First-principles data

[r2SCAN+U] rhombohedral PbMn(SeO4)2 (R32): electron effective mass = 0.66 m_e